{"compound": "AlN(101̄0) slab with each top Al terminated by a single OH and each top N by a single H", "system": "N atom (in C8H25HfN4; bonded to 2 C and Hf; one of 3 alike) of reacted Hf(NMe2)4 (split into C6H18HfN3 (on O) and C2H7N (with H from the slab, with no bond to the surface)), coverage = 1.08/nm2", "method": "PBEsol ΔSCF on r²SCAN+rVV10 geometries", "remark": "its lab check passed, but had no case like this; the surface is metastable, as it has a lower form; other products may be lower", "N 1s BE (vs. E_vac of the adsorbate-free surface, one-point calibration to experiment) [eV]": 401.80, "binding energy offset of the nitrogen 1s photoemission peak from the substrate's own peak [eV]": -0.07}